DFT results

When a Li-on-Al substitution next to an O-on-N substitution (Li_Al–O_N) in w-AlN (charge +1, spin 1, about Cs symmetry, nucleus: Al with 4 N at 1.87 to 1.89 Å, 1.89 Å from the atom with the most spin, mean of 2 alike, the lower in isotropic coupling's size of 2 such) is calculated with PBEsol on HSE06 geometries, the quadrupole coupling constant CQ(²⁷Al) is 2.78 MHz and the Voronoi spin population of the atom is 0.002 electrons.